Hf3Zr3AuSb2 [P-62m]; r2SCAN+SOC; calculated band-gap energy: 0.0 eV
Sr2NiAuAl4 [Pm]; MS1; calculated band-gap energy: 0.0 eV
InAl3P2As2 [R3m], (11-20) surface, 6.0 Å film; HSE12+SOC; calculated band-gap energy: 1.3 eV
Cs3RbPd2Se4 [Cm]; HSE06; calculated band-gap energy: 1.8 eV
TeO2 (tellurium(IV) oxide) [Ima2]; HSE06; calculated band-gap energy: 4.0 eV; vs expt.: TeO2 (amorphous): optical gap 3.37 eV
Cu2Sn3 [P63/mmc]; r2SCAN+rVV10; calculated band-gap energy: 0.0 eV
SrZnGa2(001) slab [Cmcm], 6.7 Å film; r²SCAN; calculated band-gap energy: 0.0 eV
Pd7InSb2(100) slab [I4/mmm], 8.0 Å film; HSE06; calculated band-gap energy: 0.0 eV
Sc6RuGe2(10-10) slab [P-62m], 12.5 Å film; r²SCAN; calculated band-gap energy: 0.0 eV
InGa3Se3S [Pm]; HSE06+D3; calculated band-gap energy: 1.8 eV
Ta3W2Mo [P2/m], (100) surface, 5.6 Å film; HSE06; calculated band-gap energy: 0.0 eV
As (arsenic) [Imma]; N12-SX; calculated band-gap energy: 0.0 eV; vs expt.: As (amorphous): band gap 1.18 eV (300 K)
Rh2Cu2Zn3 [R-3m]; WC; calculated band-gap energy: 0.0 eV
Bi2SSe2(100) slab [Pnma], 11.5 Å film; TASK; calculated band-gap energy: 1.9 eV
PtCu2 [P-3m1]; HSE12s; calculated band-gap energy: 0.0 eV
CrAl8 [I4/mmm], (001) surface, 5.9 Å film; PBEsol; calculated band-gap energy: 0.0 eV